With DD-PBE0 on HSE06 geometries, we obtain for interstitial Au in wurtzite GaN (P63mc) (charge 0, spin 1/2, about C1 symmetry, nucleus: Ga with 2 N at 1.90 to 1.91 Å, 1 Au at 2.29 Å and 3 Ga at 2.50 to 2.72 Å, part of the defect and with the most spin) a quadrupole coupling eQVzz/h of ⁶⁹Ga of -41.6 MHz and a net spin on the atom (in its Voronoi cell) of 0.374 electrons.